Within LDA, Al3Ga2Ta (P-4m2) (same cell size and shape as HfGa2Al3) is found to have a density of states within about 0.2 eV of the Fermi energy of 0.422 states/eV per atom.
Al7Ag (P4/mmm) was studied in HSE06, where its lowest zone-centre optic mode frequency (negative when imaginary) equals 59.81 cm⁻¹.
Within r2SCAN+SOC, NiCo5 (P4/mmm) is found to have a net magnetization of 1.66 μ_B/atom.
Within r2SCAN+SOC, KCaIrH6 (F-43m) is found to have a mean atomic volume of 11.9 Å³ per atom.
Within r2SCAN, MgZnS2 (P3m1) is found to have a unit cell dimension a of 3.906 Å, a lattice parameter c of 6.377 Å, a D_calc of 3.031 g/cm^3, a mean nearest-neighbour distance of 2.363 Å, a minimum first-shell distance around Zn of 2.336 Å and a maximum first-shell bond length around zinc of 2.375 Å.
Within PBEsol, Ga2InAl2As5 (Cm) is found to have a bulk modulus B of 67 GPa.
Al4NPAs2 (P-42m) (ε_biax = -1% in the (001) plane) was studied in GFN1-xTB (tight binding), where its lowest zone-centre optic mode frequency (negative when imaginary) equals 70.73 cm⁻¹.
Within PBEsol, Pb2AlNaO6 (R3) (remark: doubtful) is found to have a hole effective mass mh* harmonically averaged over directions of 3.066 m0.
BaHfN2 (P4/nmm) was studied in PET-OMAD-S (machine-learned potential), where its G_VRH equals 24.02 GPa, its Hill-averaged Young's modulus equals 67.08 GPa, its elastic stiffness c11 equals 140.4 GPa, its elastic stiffness c12 equals 134.7 GPa, its elastic stiffness c13 equals 77.11 GPa and its elastic stiffness c33 equals 133.0 GPa.
TiF (R-3m) (external pressure of 3 GPa) was studied in r2SCAN+D3(BJ), where its calculated band gap equals 0.00 eV.
HgCd3S3Te (R3m) was studied in Stillinger-Weber (force field), where its bulk modulus B equals 57 GPa.
FeMn3Sc2 (R-3m) was studied in SevenNet-0 (machine-learned potential), where its bulk modulus B equals 156 GPa.